Computed values

| Formula | Space group | System | Method | Remark | Result | experimental value |
|---|---|---|---|---|---|---|
| Pb3CdSn2TeSe5 | Cmmm | - | r2SCAN meta-GGA | doubtful: it includes the strain energy of another functional's geometry | mixing energy relative to Pb₃CdSn₂Te₆ and Pb₃CdSn₂Se₆ in the Cmmm structure 13.64 meV atom⁻¹ | - |
| (0 1 0)-oriented orthorhombic SnSi₃ surface | Fmm2 | 19.2 Å film, hydrogen-capped | DFT (PBE) | - | IP 4.29 eV | - |
| (11-20)-oriented hexagonal HfWN₂ surface | P-6m2 | 8.8 Å film | r2SCAN meta-GGA | - | D(E) averaged from about 0.2 eV below to about 0.2 eV above EF 0.460 states/eV per atom | - |
| (10-10)-oriented wurtzite cadmium(II) selenide surface | - | 18.7 Å film | MS2 | doubtful: it includes the strain energy of another functional's geometry | γ_surf 0.29 J/m² | - |
| Au2AgSn | Cmcm | (110) surface, 10.2 Å film | DFT (PBEsol) | doubtful | workfunction 4.67 eV | - |
| orthorhombic CuAgO | Cmme | - | DFT (PBE) | - | ΔEf -0.29 eV atom⁻¹ | - |
| (11-20)-oriented WC-type tungsten mononitride surface | - | 10.0 Å film | PW91 | doubtful: it includes the strain energy of another functional's geometry | γ_surf 1.63 J/m² | - |
| tetragonal ScAlN₂ | P4/mmm | neutral point defect Nᵢ, 32-atom cell | r2SCAN meta-GGA | - | net spin magnetisation per cell 1 μB; max. atomic spin moment ms 0.161 μB | - |
| (11-20)-oriented trigonal InGaSb₂ surface | P3m1 | 6.8 Å film | r2SCAN meta-GGA | - | calculated energy band gap 0.73 eV | bulk Ga0.5In0.5Sb (alloy, F-43m): band gap 0.43 eV |
| Hf₄PtS₈Se₂ | - | sheet | DFT (PBE) | - | CBM depth below vacuum 4.94 eV | - |
| 4H-Ge | P63/mmc | neutral H interstitial, 72-atom cell, from the pure elements | DFT (PBE) | doubtful: it includes the strain energy of another functional's geometry | defect formation energy 1.44 eV | - |
| monoclinic TaTiAl₈ | P2/m | point defect B_Al (site 1 of 4), 1 in 32 | DFT (PBE) | - | unit-cell parameter a 5.128 Å; b lattice parameter 2.932 Å; unit-cell edge length c 11.25 Å; mean dopant-site bond length (CN = 12) 2.938 Å; relative variation of the volume per atom -0.510 % | - |
| (1 1 0)-oriented orthorhombic Sc₂Ta₂GaAs surface | F222 | 6.8 Å film | DFT (PBE) | - | D(E) averaged from about 0.2 eV below to about 0.2 eV above EF 0.765 states/eV per atom | - |
| orthorhombic Al₃InPAs₃ | Amm2 | neutral point defect As_In, 32-atom cell, from the pure elements | DFT-LDA | doubtful: it includes the strain energy of another functional's geometry | defect formation energy 1.79 eV | - |
| (0 1 0)-oriented hexagonal TiTaSi₂ surface | P-6m2 | 5.8 Å film | DFT (PBEsol) | - | γ_surf 2.09 J/m² | - |
| trigonal Ga₃Al₃As₅Sb | P3m1 | point defect Se_As (site 3 of 5), 1 in 15 | DFT (PBE) | doubtful | substitution energy E_sub 0.20 eV | - |